When Sr7Y6SeF30 (R-3) is calculated with r2SCAN, the Y 4d orbital occupancy per atom is 1.0, the occupied Y 4d band center relative to the valence band maximum is -4.79 eV, the Se 4p orbital occupancy per atom is 4.8, the occupied Se 4p band center relative to the valence band maximum is -0.13 eV, the F 2p orbital occupancy per atom is 5.7 and the occupied F 2p band center relative to the valence band maximum is -4.17 eV.

We ran r2SCAN on La3RuPt (Pnma) and found that its Pt 5d orbital occupancy per atom is 8.9 and its normalized first moment of the occupied Pt 5d projected density of states about EF is -3.37 eV.

We ran r2SCAN on PbC4N6 (Pnma) and found that its N 2p orbital occupancy per atom is 3.8 and its occupied N 2p band center relative to the valence band maximum is -3.54 eV.

We ran r2SCAN+rVV10 on Ba6Sb2AsTe (P21/c) and found that its Te 5p orbital occupancy per atom is 5.4 and its normalized first moment of the occupied Te 5p projected density of states about EF is -3.38 eV.

When Nb2V4Zn3C3 (C2/c) is calculated with r2SCAN, the Nb 4d orbital occupancy per atom is 4.3, the normalized first moment of the occupied Nb 4d projected density of states about EF is -2.77 eV, the V 3d orbital occupancy per atom is 4.0, the normalized first moment of the occupied V 3d projected density of states about EF is -2.51 eV, the Zn 3d orbital occupancy per atom is 9.9 and the normalized first moment of the occupied Zn 3d projected density of states about EF is -7.21 eV.

When Mn4NiPd5 (C2/m) is calculated with r2SCAN, the Mn 3d orbital occupancy per atom is 5.4, the normalized first moment of the occupied Mn 3d projected density of states about EF is -3.20 eV, the Ni 3d orbital occupancy per atom is 8.9, the normalized first moment of the occupied Ni 3d projected density of states about EF is -1.15 eV, the Pd 4d orbital occupancy per atom is 9.4 and the normalized first moment of the occupied Pd 4d projected density of states about EF is -3.07 eV.

When Sr3AsN (Imma) is calculated with r2SCAN+rVV10, the As 4s orbital occupancy per atom is 1.8, the occupied As 4s band center relative to the valence band maximum is -9.71 eV, the As 4p orbital occupancy per atom is 4.9, the occupied As 4p band center relative to the valence band maximum is -1.68 eV, the N 2p orbital occupancy per atom is 4.9 and the occupied N 2p band center relative to the valence band maximum is -1.06 eV.

We ran r2SCAN on CaMg2Au8 (C2/m) and found that its Au 5d orbital occupancy per atom is 9.8 and its normalized first moment of the occupied Au 5d projected density of states about EF is -4.60 eV.

We ran r2SCAN on LaEuH5 (I41md) and found that its La 5d orbital occupancy per atom is 1.8, its normalized first moment of the occupied La 5d projected density of states about EF is -3.96 eV, its La 4f orbital occupancy per atom is 0.2, its normalized first moment of the occupied La 4f projected density of states about EF is -3.08 eV, its Eu 5d orbital occupancy per atom is 1.4 and its normalized first moment of the occupied Eu 5d projected density of states about EF is -3.88 eV.

We ran r2SCAN+rVV10 on Y4AuTe2S (P2/m) and found that its Y 4d orbital occupancy per atom is 2.2, its normalized first moment of the occupied Y 4d projected density of states about EF is -2.91 eV, its Au 5d orbital occupancy per atom is 9.5, its normalized first moment of the occupied Au 5d projected density of states about EF is -5.37 eV, its Te 5s orbital occupancy per atom is 1.6 and its normalized first moment of the occupied Te 5s projected density of states about EF is -12.40 eV.

We ran r2SCAN on anhydrous calcium sulfate (I41/amd) and found that its S 3p orbital occupancy per atom is 1.2, its occupied S 3p band center relative to the valence band maximum is -6.15 eV, its O 2p orbital occupancy per atom is 5.0 and its occupied O 2p band center relative to the valence band maximum is -2.76 eV.

We ran r2SCAN on Bi2PdO4 (P4/ncc) and found that its O 2p orbital occupancy per atom is 4.9 and its occupied O 2p band center relative to the valence band maximum is -4.67 eV.

When Y2NiIrGa4 (Amm2) is calculated with r2SCAN, the Ga 4s orbital occupancy per atom is 1.1, the normalized first moment of the occupied Ga 4s projected density of states about EF is -6.69 eV, the Ga 4p orbital occupancy per atom is 2.2 and the normalized first moment of the occupied Ga 4p projected density of states about EF is -2.99 eV.

When Ti2ZnIn (I4/mmm) is calculated with r2SCAN, the In 5p orbital occupancy per atom is 3.0 and the normalized first moment of the occupied In 5p projected density of states about EF is -2.87 eV.

We ran r2SCAN+rVV10 on NH4PO2F2 (Pnma) and found that its O 2p orbital occupancy per atom is 5.0, its occupied O 2p band center relative to the valence band maximum is -1.59 eV, its F 2p orbital occupancy per atom is 5.5 and its occupied F 2p band center relative to the valence band maximum is -4.89 eV.

We ran r2SCAN+U on SnNbMoO6 (P42nm) and found that its Mo 4d orbital occupancy per atom is 4.0, its occupied Mo 4d band center relative to the valence band maximum is -2.71 eV, its O 2p orbital occupancy per atom is 5.0 and its occupied O 2p band center relative to the valence band maximum is -3.98 eV.